First-principles data

Zn substituting for Ag in Zr6AuAg (Pm-3) (1 in 4) was studied in BEEF-vdW (remark: doubtful: it includes the strain energy of another functional's geometry), where its substitutional energy equals -0.55 eV. Pb incorporated on the As sublattice in As1 Ba1 Ga1 Rh2 (I4mm) (sublattice concentration 1/5) was studied in r2SCAN, where its substitutional energy equals 1.65 eV. Within r2SCAN, Pb substituting for Sb in Rb2SbF5 (Cmcm) (1 in 4) (remark: doubtful: two programs disagree under PBEsol) is found to have a substitutional energy of 2.00 eV. Within LDA, Bi substituting for Te (site 2 of 2) in Cu2CdSnSTe3 (Cm) (1 in 12) (remark: doubtful: it includes the strain energy of another functional's geometry) is found to have a substitutional energy of 1.14 eV. Within GAM, Sn incorporated on the Ga sublattice in Ga1 Ge3 Ni4 Sc2 (P4̄m2) (sublattice concentration 1/4) (remark: doubtful: it includes the strain energy of another functional's geometry) is found to have a substitutional energy of 0.84 eV. Ni incorporated on the Cu sublattice in Al4 Cu4 La3 (I4̄2m) (sublattice concentration 1/12) was studied in PBEsol, where its substitutional energy equals -0.28 eV. Nb incorporated on the Hf sublattice in Ba1 Hf2 O6 Pb1 (Amm2) (sublattice concentration 1/6) was studied in r²SCAN+rVV10 (remark: doubtful: it includes the strain energy of another functional's geometry), where its substitutional energy equals 3.40 eV. Within r2SCAN, Cu incorporated on the Ge sublattice in Al3 Ca3 Ge2 Zn1 (P31m) (sublattice concentration 1/6) is found to have a substitutional energy of 1.23 eV.